{"formula": "CrOF", "sg": "Cmcm", "xc": "r2SCAN+U+rVV10", "mean Bader basin volume (Cr) [Å³]": 7.9, "mean Bader basin volume (O) [Å³]": 12.1, "mean Bader basin volume (F) [Å³]": 15.0}
{"formula": "Y6NiSi2S14", "sg": "P3", "xc": "r2SCAN", "electron mass (in the ab plane) [m_e]": 8.5, "electron mass (along c) [m_e]": 4.8}